DFT results

Formula, Space group, Case, Functional, Remark, Result
RuCoGa2, No. 123, at the lattice parameters of RuPtGa2, PBEsol, -, magnetization M 0.07 μB/atom
palladium tetrafluoride (PdF4), No. 43, "+2.4% biaxial strain parallel to (001), zero out-of-plane strain", PBEsol, without LO-TO splitting, maximum zone-center phonon frequency (no LO-TO splitting) 656 cm^-1
In2Al3P5, I-4m2, at 3 GPa, r2SCAN, without LO-TO splitting, maximum zone-center phonon frequency (no LO-TO splitting) 468 cm^-1
Zr2Si3C5, No. 119, -, r2SCAN, -, D_calc 4.306 g/cm³; mean NN distance 1.989 Å; a-axis lattice constant 3.249 Å; lattice parameter c 23.88 Å; avg. NN distance at the Zr site (4 neighbors) 2.154 Å